Within r²SCAN, orthorhombic Y2RuRhZn (Imm2, #44) is found to have an electronic density of states at the Fermi level N(E_F) of 0.51 per eV per atom.

HfNbSe4 (C2/m) was studied in r²SCAN+rVV10, where its electronic density of states at the Fermi level N(E_F) equals 0.39 per eV per atom.

Within r²SCAN, cubic Pd7Bi (Fm-3m, #225) is found to have an electronic density of states at the Fermi level N(E_F) of 1.18 per eV per atom.

tetragonal Co2ZnGa (P4/mmm, #123) was studied in r²SCAN, where its electronic density of states at the Fermi level N(E_F) equals 0.52 per eV per atom.

orthorhombic BaCaBi3 (Pnna, #52) was studied in r²SCAN+rVV10, where its electronic density of states at the Fermi level N(E_F) equals 0.24 per eV per atom.

orthorhombic La3RuSi2 (Pnma, #62) was studied in r²SCAN, where its electronic density of states at the Fermi level N(E_F) equals 0.66 per eV per atom.

orthorhombic La3RuAg2 (Immm, #71) was studied in r²SCAN, where its electronic density of states at the Fermi level N(E_F) equals 0.72 per eV per atom.

Cu2AuGa (I-4m2) was studied in r²SCAN, where its electronic density of states at the Fermi level N(E_F) equals 0.30 per eV per atom.

orthorhombic La4Ru2Rh (Fdd2, #43) was studied in r²SCAN, where its electronic density of states at the Fermi level N(E_F) equals 0.74 per eV per atom.

Within r²SCAN, Cr3Ga (Fm-3m) is found to have an electronic density of states at the Fermi level N(E_F) of 0.16 per eV per atom.

Within r²SCAN, trigonal BaAu2Ga2Sn (P-3m1, #164) is found to have an electronic density of states at the Fermi level N(E_F) of 0.39 per eV per atom.

Within r²SCAN, Sr2La4Sn3O2 (I4/mmm) is found to have an electronic density of states at the Fermi level N(E_F) of 0.20 per eV per atom.

Within r²SCAN, rhombohedral Sc4CoPt2 (R-3m, #166) is found to have an electronic density of states at the Fermi level N(E_F) of 0.43 per eV per atom.

orthorhombic Pd5Cu6Au (Cmmm, #65) was studied in r²SCAN, where its electronic density of states at the Fermi level N(E_F) equals 0.23 per eV per atom.

Within r²SCAN, LaZrP2 (R-3m) is found to have an electronic density of states at the Fermi level N(E_F) of 0.40 per eV per atom.

Ni5Pd (Pmmn) was studied in r²SCAN, where its electronic density of states at the Fermi level N(E_F) equals 1.21 per eV per atom.

tetragonal La3MgCu2 (P4/mmm, #123) was studied in r²SCAN, where its electronic density of states at the Fermi level N(E_F) equals 0.89 per eV per atom.

Within r²SCAN+rVV10, orthorhombic BaYNiSe3 (Cmcm, #63) is found to have an electronic density of states at the Fermi level N(E_F) of 0.22 per eV per atom.

Within r²SCAN, tetragonal Y2Pt3GaSi4 (P-4m2, #115) is found to have an electronic density of states at the Fermi level N(E_F) of 0.30 per eV per atom.

ScZrSi (P-62m) was studied in r²SCAN, where its electronic density of states at the Fermi level N(E_F) equals 0.76 per eV per atom.

Within r²SCAN, orthorhombic ordered SrGe0.5Si0.5 (Amm2, #38) is found to have an electronic density of states at the Fermi level N(E_F) of 0.27 per eV per atom.

trigonal Ta2WSe2S4 (P3m1, #156) was studied in r²SCAN+rVV10, where its electronic density of states at the Fermi level N(E_F) equals 0.43 per eV per atom.

tetragonal RuIr6Cu (P4/mmm, #123) was studied in r²SCAN, where its electronic density of states at the Fermi level N(E_F) equals 1.05 per eV per atom.

orthorhombic TiIn (Pnma, #62) was studied in r²SCAN, where its electronic density of states at the Fermi level N(E_F) equals 0.50 per eV per atom.

Within r²SCAN, monoclinic HfZrO (P21/c, #14) is found to have an electronic density of states at the Fermi level N(E_F) of 0.28 per eV per atom.

Within r²SCAN, tetragonal V2MoAl (P4/mmm, #123) is found to have an electronic density of states at the Fermi level N(E_F) of 0.61 per eV per atom.

Within r²SCAN, rhombohedral Au2GaGe (R3m, #160) is found to have an electronic density of states at the Fermi level N(E_F) of 0.38 per eV per atom.

Within r²SCAN, cubic perovskite SrNbO3 (Pm-3m) is found to have an electronic density of states at the Fermi level N(E_F) of 0.24 per eV per atom.

orthorhombic HoRuSi (Pnma, #62) was studied in r²SCAN, where its electronic density of states at the Fermi level N(E_F) equals 0.74 per eV per atom.

tetragonal Sr2CaLaPt (P4/mmm, #123) was studied in r²SCAN, where its electronic density of states at the Fermi level N(E_F) equals 0.70 per eV per atom.

trigonal Sr3Fe2RuO9 (P-3m1, #164) was studied in r²SCAN+U, where its electronic density of states at the Fermi level N(E_F) equals 0.070 per eV per atom.

Within r²SCAN, orthorhombic Ti6Ru5Ga (Immm, #71) is found to have an electronic density of states at the Fermi level N(E_F) of 0.30 per eV per atom.